First-principles data

Crystal & System & Theory & Remark & Result \\
\hline
reaction Ru(EtCp)(dmpd)* → Ru(CH3C(CH2)CC(CH2)CH3)(EtCp)* + H* on Ru(10-11) & dmpd: 2,4-dimethylpentadienyl & RPBE//rev-vdW-DF2 & the reactant is unbound in this method, so this means little & E$_{TS}$ − E$_{IS}$, with the adsorbed reactant as initial state 0.74 eV \\
the reaction Mo((CH3)3CN)2(N(CH3)2)2* → Mo(CH3C(CH2)(CH3)N)((CH3)3CN)(N(CH3)2)2* + H* on Mo(110) & - & r²SCAN+rVV10//rev-vdW-DF2 & the same calculation in rev-vdW-DF2 missed its lab check & E$_{TS}$ − E$_{IS}$, with the adsorbed reactant as initial state 0.80 eV; transition-state energy relative to the gas-phase reactant -4.48 eV \\